Simulation summary

amorphous Ga-Zn oxide (Ga:Zn = 1:2), O atom (bonded to 2 Ga and 2 Zn; 3.65 Å from the defect) at interstitial H (charge -1; as a hydroxyl; nearest metals Zn at 2.4 Å, Zn at 2.4 Å, Zn at 2.4 Å, Zn at 2.7 Å and Ga at 2.9 Å) by LAK on r2SCAN geometries (remark: such values missed their lab check; a learned potential made the glass; it may ionize in a larger cell; metals trap two of the electrons, and in HSE06 such forms are almost never as stable as charge +1; includes a lasting rearrangement of the glass) => ¹⁷O quadrupole coupling constant (C_Q) 2.55 MHz
Ti2N (P42/mnm), dissolved Rh, rich limits set by the pure elements or spontaneous vacancies, ignoring other compounds by RPBE on r2SCAN geometries (remark: the same calculation in r2SCAN missed its lab check) => Ti-rich equilibrium activation enthalpy of diffusion via V_Ti, with its most stable site as the zero of energy 5.11 eV, equilibrium activation energy Q for diffusion via Ti vacancies in the N-rich limit, measured from its lowest-energy site 3.34 eV
non-crystalline Ga-Zn oxide of metal composition Ga:Zn = 1:5, Zn atom (bonded to 4 O; 3.53 Å from the defect) at an O vacancy holding one H (charge +1; as H on metal; the missing O was bonded to 4 Zn; nearest metals Zn at 1.6 Å, Zn at 2.0 Å, Zn at 2.1 Å, Zn at 2.9 Å and Zn at 3.5 Å) by HSE06 on r2SCAN geometries (remark: such values missed their lab check; a learned potential made the glass) => ⁶⁷Zn quadrupolar coupling constant C_Q 14.5 MHz
alpha-Al2O3, Ca–Zr defect pair (Ca_Al–Zr_Al), charge +2, spin 1, about C1 symmetry, nucleus: Al with 6 O at 1.79 to 2.16 Å, 2.16 Å from the atom with the most spin by DFT-HSE06 (remark: the isotropic part lacks core polarization) => ²⁷Al isotropic hyperfine coupling constant -12.2 MHz, ²⁷Al anisotropic hyperfine constant b (A∥ = a + 2b) 0.27 MHz
one extra Y atom in 7% F fluorosilicate glass (SiOF), charge +3, Fermi level at mid-gap, mean over cells' lowest sites by r2SCAN+rVV10 on r2SCAN geometries (remark: not checked against measurements; the glass is a bond-switching model) => solution energy relative to bulk Y 0.65 eV, solution energy relative to a free Y atom -3.68 eV
monoclinic Ga2O3, Ca–Si defect pair (Ca_Ga–Si_Ga), charge +1, spin 1/2, on the Ga site with 4 O at a mean 1.84 Å and the Ga site with 6 O at a mean 2.00 Å, about C1 symmetry, nucleus: O with 2 Ga at 1.91 to 2.06 Å and 1 Ca at 2.32 Å, with the most spin by DFT-HSE06 => Fermi contact hyperfine coupling a_iso of ¹⁷O -52.6 MHz, A_dip(¹⁷O) (A∥ = A_iso + 2A_dip) -127 MHz, nuclear quadrupole coupling constant of ¹⁷O -14.3 MHz, quadrupolar asymmetry parameter ηQ 0.56, site spin magnetisation (Voronoi-cell integration) 0.858 electrons, s-orbital spin population in the atom's PAW sphere 0.013 electrons
ZnO (space group P63mc) doped with 2.6×10²¹ cm⁻³ Mo (6.25% of the Zn sublattice), periodic array of neutral dopants, at the undoped r2SCAN lattice, site symmetry m, no spin-orbit coupling by HSE06 on r2SCAN geometries (remark: not checked against measurements; another form is close in energy, and other methods may prefer it) => computed mean position of the lowest majority-spin Mo d level in the band gap above the VBM 1.33 eV, computed bottom of the lowest majority-spin Mo d level in the gap (above the valence band edge) 1.20 eV, computed upper edge of the lowest majority-spin Mo d gap state, relative to the VBM 1.47 eV, filling of the lowest majority-spin Mo d level in the gap 100 %, share on Mo of the lowest majority-spin Mo d level in the gap 74 %
W (Im-3m), manganese impurity atom on the (110) facet, unreconstructed, with the step along [1-11], on the vicinal (5 4 -1) surface with terraces 11.6 Å wide, one Mn per 8.2 Å of step, with Mn in place of a top-layer W atom at the step's foot by r2SCAN+rVV10 on rescaled PBEsol geometries (remark: relaxed with another moment than this method's) => μ(Mn) 3.0 Bohr magnetons